Computed values

r²SCAN gives an O atom (bonded to 3 In and 1 Ga; 2.79 Å from the defect) at an O vacancy with one H 2.6 Å away (charge -1; as H on metal; the missing O was bonded to 3 In; the metals nearest to the vacant site are In at 1.9 Å, In at 2.2 Å, In at 2.3 Å, In at 2.9 Å and Zn at 3.2 Å) in amorphous InGaZnO_x (In/Ga/Zn molar ratio 10/1/1) (remark: such values missed their lab check; a learned potential made the glass; it may ionize in a larger cell; metals trap two of the electrons, and in HSE06 such forms are almost never as stable as charge +1) a C_Q(¹⁷O) of 2.46 MHz and an asymmetry parameter of the nuclear quadrupole interaction of 0.83. harmonic transition-state theory on optB88-vdW//rev-vdW-DF2 gives the elementary step (CH3)2NNH2* → CH3N(CH2)NH2* + H* on C6H6-covered Mo(110) with 1.7 preadsorbed C6H6 per nm² (surface cell area 1.75 nm²) (remark: the same calculation in rev-vdW-DF2 missed its lab check on clean surfaces' barriers; any barrier to entering the layer is left out; may be too fast, as any rise to the separated fragments isn't counted) a log10 of the unblocked reaction probability per gas-surface encounter at 300 °C (no blocking by the layer) of 0.0.